Simulation summary

vdW-DF2 run on GeSiC (space group I41md, tetragonal) finished: density of states within about 0.2 eV of the Fermi level = 0.088 states/eV per atom
PBEsol run on CdMgSSe (space group Pmc21, orthorhombic), (010) slab, t_film = 21.5 Å finished: electron affinity = 4.5 eV
r2SCAN run on β-Sr2SiO4, Ir substituting for Si (Ir_Si), 1 in every 4 substituted finished: net spin moment of the cell = 3 μB
r2SCAN run on Au2RhY (space group P4/mmm, tetragonal), Hf substituting for Y (Hf_Y), 1 in every 8 substituted finished: substitution energy = 0.7 eV
OFR2 run on NiRhMg2Sb2 (space group C2/c, monoclinic), Si substituting for Sb (Si_Sb), 1 in every 8 substituted (remark: doubtful: it includes the strain energy of another functional's geometry) finished: substitution energy = 0.1 eV
LDA run on Al3In5Sb8 (space group Cm, monoclinic), neutral interstitial Al (Al_i), supercell of 48 atoms finished: calculated gap between filled and empty levels = 0.000 eV
OFR2 run on rhombohedral MoB2, Zr substituting for Mo (Zr_Mo), 1 in every 8 substituted finished: density of states within about 0.4 eV of the Fermi level = 0.274 states/eV per atom
PBEsol+DMFT run on V2NiO6 (space group C2/c, monoclinic), (001) slab, t_film = 8.0 Å finished: largest lasting moment of a d shell in the paramagnet = 1.866 μB, largest instantaneous moment of a d shell = 1.912 μB
PBEsol run on Zn3Au2PdZr3 (space group P-62m, hexagonal), (10-10) slab, t_film = 6.4 Å finished: work function = 4.1 eV
PBEsol run on TeSeO4 (space group Ima2) finished: hole mass (harmonic mean over directions) = 1.291 m_e
SevenNet-0 (machine-learned potential) run on VHfS2Se2, neutral vanadium monovacancy (v_V) in a sheet, 36-atom cell, chemical potentials of the pure elements finished: formation energy = 3.5 eV
PBEsol run on Cu8La4Ge2SbP5 (space group Fmm2, orthorhombic) finished: calculated band gap = 0.0 eV